DFT results

[HSE06] ferroelectric orthorhombic HfO₂, N replacing O adjacent to Sr replacing Hf (N_O–Sr_Hf), minimum-energy configuration at every charge state (remark: not checked against measurements): relaxation volume for q = -1, EF at the VBM = 13.8 Å3, Ω_rel for q = -1 with EF at the conduction-band minimum = 12.4 Å3, dE_f/dε_∥ ((001) biaxial strain, tension positive, charge state -1, EF = E_VBM) = -200 meV/%, strain sensitivity of the charged-state formation energy at the VBM, q = -1, uniaxial tensile stress along [100], signed per unit tensile strain = -74 meV/%
[DD-r²SCAN] diamond cubic Si (Fd3̄m), Zn substitutional adjacent to the F interstitial (Zn_Si–Fᵢ), minimum-energy configuration at every charge state: relaxation volume in charge state 0 = 14.8 Å3, lower bound over defect orientations of the formation energy change per unit tensile biaxial strain in the (001) plane, defect charge 0 = -117 meV/%, max. slope of formation energy vs. (001) biaxial tensile strain across orientational variants of the defect, charge 0 = -113 meV/%, strain derivative of the defect formation energy for uniaxial stress along [110] (tensile strain positive), charge state 0, minimum over defect orientations = -109 meV/%, strain sensitivity of the defect formation energy under [110] uniaxial tensile stress, signed maximum over orientations (q = 0) = -1 meV/%